DFT results

1. AlInPAs (P3m1, #156), +3% uniaxial deformation along [1-100], cell otherwise fixed: r²SCAN+D3(BJ) electron band mass 0.14 m_e
2. PbMg3SrN4 (Cm, #8), -3% uniaxial deformation along [001]: DFT-PBEsol electron band mass 0.10 m_e
3. cubic BaTiO3 (Pm-3m), -1.6% biaxial strain in the (001) plane: DFT-PBEsol electron band mass 0.56 m_e; vs observed: BaTiO3 (P4mm): electron mass = 6.5 m_e (n-type)
4. InRbS2 (R-3m, #166): DFT-r2SCAN electron band mass 0.23 m_e